GGA-PBEsol run on hexagonal close-packed Al finished: resistivity times mean free path, ρλ (along c) = 4.303 10⁻¹⁶ Ω m²